Simulation summary

Within r²SCAN, CoCu2Sn2 (No. 187) is found to have a formation enthalpy of 0.03 eV per atom.

CoNiCuAl2 (No. 156) was studied in vdW-DF-cx, where its formation enthalpy equals -0.27 eV per atom.

Rh2Ni3 (No. 139) was studied in r2SCAN+rVV10 (remark: doubtful: it includes the strain energy of another functional's geometry), where its formation enthalpy equals 0.03 eV per atom.

Sr2Pd (No. 139) was studied in AM05, where its formation enthalpy equals -0.32 eV per atom.